Simulation summary

formula, symmetry, system, theory, remark, result
Hf4S5Te3, "Pm, monoclinic", "tellurium-site antimony (Sb_Te) (site 3 of 3), 1 in 6", r2SCAN+D3(BJ), -, D(E) averaged from about 0.4 eV below to about 0.4 eV above E_F 0.150 states/eV per atom
Ba2CuF6, "Cmce, orthorhombic", "neutral vacant fluorine site (Va_F) (5-fold site), 36-atom cell", r2SCAN0, doubtful, computed maximum gap around the Fermi energy 2.690 eV
ScCuB, "Cmcm, orthorhombic", "neutral vacant boron site (Va_B), 30-atom cell, from the pure elements", MS-B86bl, doubtful: it includes the strain energy of another functional's geometry, formation energy E_f 2.53 eV
InAl4N2P3, R3m, "(11-20) surface, 7.3 Å film", LDA, -, CBM depth below vacuum 4.49 eV